{"formula": "InGa2P2As", "sg": "I-4m2", "xc": "HSE12", "calculated Eg^dir [eV]": 1.886}
{"formula": "brannerite-type copper metavanadate", "sg": "C2/m, monoclinic", "xc": "DFT (r2SCAN)", "ΔEf [eV per atom]": -2.1}
{"formula": "ScTiIr intermetallic", "sg": "P-62m, hexagonal", "xc": "DFT (PBEsol)", "mean atomic volume [Å^3/atom]": 18}
{"formula": "Ag2CdGeSe2S2", "sg": "C2", "xc": "DFT (r2SCAN)", "mean S–neighbor distance (4 nearest neighbors) [Å]": 2.464, "mean Se–neighbor distance (4 nearest neighbors) [Å]": 2.598}
{"formula": "CaCdCu4O6", "sg": "Pmm2", "case": "+1.5% biaxial strain in the (100) plane", "xc": "DFT (PBEsol)", "calculated band-gap energy [eV]": 0.0}
{"formula": "LaSi2Ge3", "sg": "Imm2", "xc": "DFT (r2SCAN)", "mean atomic volume [Å^3/atom]": 20}
{"formula": "Y6Sb3Te2Se", "sg": "C2/m, monoclinic", "xc": "MACE-MPA-0 (machine-learned potential)", "mean atomic volume [Å^3/atom]": 29}
{"formula": "rubidium rhodium telluride RbRhTe2", "sg": "R3m, rhombohedral", "xc": "PET-MAD-S 1.6+D3(BJ) (machine-learned potential)", "incompressibility [GPa]": 48}
{"formula": "potassium lithium cadmium oxide KLiCdO2", "sg": "P3m1, trigonal", "xc": "DFT (PBEsol)", "remark": "doubtful", "ε(0)": 10}
{"formula": "SnMo2S5Se", "sg": "Cm, monoclinic", "xc": "r2SCAN+rVV10", "mean atomic volume [Å^3/atom]": 21}
{"formula": "MgTiRhAl intermetallic", "sg": "F-43m, cubic", "xc": "DFT (r2SCAN)", "hole effective mass (harmonic mean over directions) [m₀]": 0.980}
{"formula": "MoCdInF6", "sg": "P312", "xc": "DFT (r2SCAN)", "net magnetization [μB per atom]": 0.3}